DFT results

At the DFT-r2SCAN level, FeGaGe2 [P-3m1] (remark: the magnetic order is undecided) shows a net moment of 0.58 μB/atom.
According to r2SCAN+rVV10, Na4MgWO6 [C2] has a bulk modulus of 95 GPa.
At the DFT-r2SCAN level, Y2Si [Pmma] shows an energy of formation of -0.66 eV/atom.
According to r2SCAN+U, La2NiInO6 [P2_1/c] has a calculated band gap of 0.18 eV.
At the DFT-r2SCAN level, La8Ir5Cu [I-4] shows a shear modulus of 17 GPa and a Young's modulus of 47 GPa.
According to DFT-r2SCAN, Na9Li4Fe3Zr3Ti5O27 [P1] has a magnetisation with spins free to turn of 0.00 T and a net moment per magnetic atom with spins free to turn of 0.00 μB.
According to r2SCAN+rVV10, the (20-1) surface of Co4Pd [C2/c] has a surface energy of 2.25 J/m2.
At the r2SCAN+rVV10 level, Bi2PdHfSe6 [P21/c] shows a density of 7.53 g/cm³, an energy above competing phases of 84 meV/atom and a cohesive energy of 3.92 eV/atom.
At the DFT-r2SCAN level, SrCaLu2O5 [P2_1/m] shows a volume of 14.1 Å³/atom.
According to DFT-HSE06, Sc2SeS2 [C2/c] has a calculated band gap of 2.26 eV.
According to r2SCAN+U, Zn2Co3O8 [P6_3mc] has a largest atomic moment of 0.82 μB, a magnetisation of 0.00 T and a lead of parallel spins over the best other order of -1 meV per magnetic atom.
At the DFT-r2SCAN level, Ti3Rh2 [P4/mmm] shows a shear modulus of 37 GPa and a Young's modulus of 105 GPa.